LDA (VWN) gives cubic KRuO3 (space group Pm-3m) a density of states within about 0.2 eV of the Fermi energy of 0.756 states/eV per atom.
LDA (VWN) gives tetragonal CrFePt6 (space group P4/mmm) a density of states within about 0.2 eV of the Fermi energy of 1.363 states/eV per atom, a spin polarization near E_F of 25.98 % and a largest local magnetic moment (spin contribution) of 3.264 μ_B.
MS-B86bl predicts that Co4Al3Ga (space group P4/mmm) (at 10 GPa) has a density of states within about 0.2 eV of the Fermi energy of 0.402 states/eV per atom.
PBEsol gives monoclinic Co3NiAl2 (space group Cm) (-0.8% biaxial strain in the (100) plane) a density of states within about 0.2 eV of the Fermi energy of 1.106 states/eV per atom, a spin polarization near E_F of -36.23 %, a largest local magnetic moment (spin contribution) of 0.968 μ_B, a strain energy of 0.387 meV/atom and an average in-plane stress (tensile positive) of -0.749 GPa.
r2SCAN predicts that orthorhombic CoFe2Ni5 (space group Cmmm) has a density of states within about 0.2 eV of the Fermi energy of 0.503 states/eV per atom, a spin polarization near E_F of -51.15 % and a largest local magnetic moment (spin contribution) of 3.196 μ_B.
TPSS predicts that NbVRu3Pb2 (space group R3m) (on the lattice of NbVRu3Ge2) has a density of states within about 0.2 eV of the Fermi energy of 0.092 states/eV per atom.
PBEsol predicts that orthorhombic TiTaCu5Pt (space group Pmm2) has a density of states within about 0.2 eV of the Fermi energy of 0.696 states/eV per atom.
r2SCAN+rVV10 gives trigonal RePtS3Se (space group P3m1) (on the lattice of TaPtS3Se) a density of states within about 0.2 eV of the Fermi energy of 0.424 states/eV per atom, a spin polarization near E_F of 83.29 %, an elastic tensor component C11 of 62.87 GPa, an elastic tensor component C12 of 91.83 GPa, an elastic tensor component C13 of 11.16 GPa and an elastic tensor component C33 of 15.30 GPa.
r2SCAN+SOC predicts that tetragonal TiFe2Cd (space group P4/mmm) (remark: doubtful) has a density of states within about 0.2 eV of the Fermi energy of 0.880 states/eV per atom, a largest local magnetic moment (spin contribution) of 2.681 μ_B and a magnitude of the largest atomic orbital magnetic moment of 0.059 μ_B.
PBEsol predicts that Co7Sn3 (space group C2/m) has a density of states within about 0.2 eV of the Fermi energy of 1.297 states/eV per atom, a spin polarization near E_F of -60.58 % and a largest local magnetic moment (spin contribution) of 1.279 μ_B.
LDA gives orthorhombic NiTe5 (space group Cmmm) (remark: doubtful) a density of states within about 0.2 eV of the Fermi energy of 0.637 states/eV per atom.
r2SCAN predicts that Cr3C2 (space group Cmcm) (+2.4% uniaxial strain along [010], other dimensions held) has a density of states within about 0.2 eV of the Fermi energy of 0.687 states/eV per atom, a strain energy of 8.095 meV/atom and a σ (uniaxial, tension positive) of 12.07 GPa.
optB86b-vdW gives hexagonal Nb2AlC (space group P6_3/mmc) (on the lattice of Zr2AlC) a density of states within about 0.2 eV of the Fermi energy of 0.502 states/eV per atom.
LDA predicts that tetragonal NiAgBi4 (space group P4/mmm) has a density of states within about 0.2 eV of the Fermi energy of 0.413 states/eV per atom.
HSE06 gives HfCuSiAs (space group P4/nmm) a density of states within about 0.2 eV of the Fermi energy of 0.091 states/eV per atom.
r2SCAN+SOC gives niobium gallium carbide MAX phase (space group P6_3/mmc) a density of states within about 0.2 eV of the Fermi energy of 0.422 states/eV per atom.
optB88-vdW+SOC predicts that monoclinic AlCu5 (space group P2/m) has a density of states within about 0.2 eV of the Fermi energy of 0.271 states/eV per atom.
r2SCAN gives Ca2PdAu3Cd2 (space group P3m1) (on the lattice of Ca2PdAu3In2) a density of states within about 0.2 eV of the Fermi energy of 0.354 states/eV per atom.
HSEsol predicts that orthorhombic Ag2In2GaSn3 (space group C222) (+2% biaxial strain in the (100) plane) (remark: doubtful: it relaxed to a cell whose proportions differ from the given one's by over 8%) has a density of states within about 0.2 eV of the Fermi energy of 0.332 states/eV per atom, a strain energy of 3.891 meV/atom and an average in-plane stress (tensile positive) of 1.602 GPa.
PBEsol gives rhombohedral ordered ZrSi1.5Ge1.5C (space group R3m) a density of states within about 0.2 eV of the Fermi energy of 0.558 states/eV per atom.
r2SCAN gives orthorhombic Co5Ni3Pt2 (space group Amm2) a density of states within about 0.2 eV of the Fermi energy of 0.899 states/eV per atom, a spin polarization near E_F of -67.34 % and a largest local magnetic moment (spin contribution) of 2.001 μ_B.
vdW-DF-cx gives monoclinic V2ReS6 (space group Cm) (+1.5% uniaxial strain along [010]) a density of states within about 0.2 eV of the Fermi energy of 0.432 states/eV per atom.
vdW-DF-C09 predicts that tetragonal BaRhPb3 (space group I4mm) has a density of states within about 0.2 eV of the Fermi energy of 0.460 states/eV per atom.
PBEsol gives tetragonal Au2InBi (space group P4/mmm) a density of states within about 0.2 eV of the Fermi energy of 0.425 states/eV per atom, an avg. Fermi velocity v_F of 10.08 10⁵ m/s, an elastic tensor component C11 of 88.65 GPa, an elastic tensor component C12 of 97.61 GPa, an elastic tensor component C13 of 42.55 GPa and an elastic tensor component C33 of 155.2 GPa.
PBEsol gives tetragonal CaPtGa6 (space group P4/mmm) (-0.5% biaxial strain in the (001) plane) a density of states within about 0.2 eV of the Fermi energy of 0.296 states/eV per atom, a strain energy of 0.290 meV/atom and an average in-plane stress (tensile positive) of -0.282 GPa.
rVV10 predicts that 2H-tantalum diselenide (-3% uniaxial strain along [11-20], other dimensions held) has a density of states within about 0.2 eV of the Fermi energy of 0.848 states/eV per atom, a strain energy of 9.954 meV/atom and a σ (uniaxial, tension positive) of -4.819 GPa.
MS0 predicts that orthorhombic PtAu4 (space group Immm) has a density of states within about 0.2 eV of the Fermi energy of 0.390 states/eV per atom.
PBEsol predicts that Ir5Au (space group Cmmm) (-1% biaxial strain in the (100) plane) has a density of states within about 0.2 eV of the Fermi energy of 1.245 states/eV per atom, a strain energy of 5.141 meV/atom and an average in-plane stress (tensile positive) of -5.613 GPa.
LDA predicts that trigonal Co5Ge (space group P-3m1) has a density of states within about 0.2 eV of the Fermi energy of 1.743 states/eV per atom, a spin polarization near E_F of -70.09 % and a largest local magnetic moment (spin contribution) of 1.600 μ_B.
PBEsol+U+SOC gives CaMg2Ag4 (space group I4/mmm) (remark: doubtful) a density of states within about 0.2 eV of the Fermi energy of 0.344 states/eV per atom.
OFR2 gives trigonal In3Ag2Co2Sb3 (space group P3m1) (at 4 GPa) a density of states within about 0.2 eV of the Fermi energy of 0.493 states/eV per atom.
r2SCAN gives tetragonal ordered YSe0.8S0.2 (space group I4/mmm) a density of states within about 0.2 eV of the Fermi energy of 0.465 states/eV per atom.